Computed values

1. tetragonal zirconium niobium oxide ZrNbO₄ (P-4m2, #115), yttrium atom occupying a zirconium lattice site, 1 out of 4: PET-OMat-S (machine-learned potential) energy of substitution -1.20 eV
2. Au2S3 (Fdd2): PBE+D3 theoretical bandgap energy 0.00 eV
3. Bi₅SbSe₉, freestanding sheet: PET-OMAD-S (machine-learned potential) (remark: doubtful: the cell and its end members may not have kept one structure) ΔE_mix vs. isostructural 2D Sb₂Se₃ and 2D Bi₂Se₃ -1.682 meV/atom
4. CuPt-ordered In₀.₅Ga₀.₅Sb, cadmium atom occupying an indium lattice site, 1 out of 7: PBE energy of substitution 0.40 eV
5. monoclinic ordered Sn₀.₅Si₀.₅O₂ (C2, #5): HSE06 theoretical bandgap energy 4.31 eV
6. trigonal Ru₂IrCo intermetallic (P3m1, #156): r2SCAN mean density of states in a window of roughly ±0.4 eV centred on E_F 0.906 states/eV per atom, spin polarisation in the vicinity of the Fermi level -13.52 %, largest atomic spin magnetic moment 2.100 μ_B
7. tetragonal YCoGa₅ intermetallic (P4/mmm, #123), neutral gallium vacancy defect (12-fold site), simulation box of 28 atoms: r2SCAN mean density of states in a window of roughly ±0.4 eV centred on E_F 0.364 states/eV per atom
8. Ru2GeSi (P21), (100) surface, 4.8 Å film: r2SCAN work function Φ 4.54 eV
9. trigonal ordered NbSe₁.₇₅Te₀.₂₅ (P3m1, #156), neutral tellurium-on-selenium antisite defect (site 2 of 7), 36-atom supercell, elemental reference states: PET-OMat-S (machine-learned potential) (remark: doubtful: it includes the strain energy of another functional's geometry) formation enthalpy 0.75 eV
10. tetragonal niobium vanadium oxide NbVO₄ (I4₁md, #109): PBEsol second-order elastic constant C13 157.0 GPa, second-order elastic constant C33 379.1 GPa, second-order elastic constant C44 108.1 GPa, largest atomic spin magnetic moment 1.285 μ_B, Poisson's ratio from the Hill-averaged bulk and shear moduli 0.302, longitudinal acoustic velocity (polycrystalline average) 8.289 km/s
11. tetragonal GeSi₅ (I-4m2, #119), (1 0 0) facet, 3.9 Å thick hydrogen-passivated film: PBEsol centre-to-centre vertical distance between the film's highest and lowest atoms other than hydrogen 1.944 Å, closest contact distance among atoms other than hydrogen 2.339 Å
12. tetragonal CdTeMoO₆ (P-42₁m, #113), freestanding sheet, 2L: r2SCAN+D3(BJ)-ATM electron affinity χ 4.80 eV
13. trigonal SnGe₂Se₃ (P3m1, #156), (11-20) facet, 4.0 Å thick film: SevenNet-l3i5 (machine-learned potential) E_surf 0.14 J/m^2
14. B31 NiSi, (1 0 0) facet, 5.1 Å thick film: PBE work function Φ 4.88 eV [measured: NiSi (Pnma): work function = 4.84 eV]
15. alpha-quartz GeO₂, (0001) facet, 5.6 Å thick film: LDA ionization energy 8.28 eV
16. hafnium tin selenide Hf₃SnSe₈, freestanding sheet: PBEsol average nearest-neighbor distance 2.665 Å, out-of-plane distance between the outermost atoms 3.165 Å, a 7.488 Å, Sn–neighbour distance averaged over the 6 closest atoms 2.718 Å, Hf–neighbour distance averaged over the 6 closest atoms 2.661 Å